Au8Zn2Al [C2/m] by r2SCAN meta-GGA -> bare Drude plasma energy 6.69 eV, smallest eigenvalue of the unscreened plasma frequency tensor 6.11 eV, LSPR quality factor −ε′/ε″ (λ = 633 nm) 1.1, solar-weighted absorptance of an optically thick sample 24 %, daylight transmission at 10 nm thickness 30 %, energy width ΔE of the hyperbolic window 0.00 eV
MgCuAg2 [I-4m2] by r2SCAN meta-GGA -> bare Drude plasma energy 8.71 eV, smallest eigenvalue of the unscreened plasma frequency tensor 8.62 eV, first (lowest) plasmon energy 7.91 eV, LSPR quality factor −ε′/ε″ (λ = 633 nm) 6.8, solar-weighted absorptance of an optically thick sample 15 %, daylight transmission at 10 nm thickness 61 %
NbRhAs [Pnma] by r2SCAN meta-GGA -> bare Drude plasma energy 2.82 eV, smallest eigenvalue of the unscreened plasma frequency tensor 2.74 eV, first (lowest) plasmon energy 22.05 eV, solar-weighted absorptance of an optically thick sample 46 %, daylight transmission at 10 nm thickness 19 %, energy width ΔE of the hyperbolic window 0.00 eV
DyCu2Si2 [I4/mmm] by r2SCAN meta-GGA -> bare Drude plasma energy 5.11 eV, first (lowest) plasmon energy 16.90 eV, LSPR quality factor −ε′/ε″ (λ = 633 nm) 0.02, solar-weighted absorptance of an optically thick sample 46 %, daylight transmission at 10 nm thickness 29 %, energy width ΔE of the hyperbolic window 0.00 eV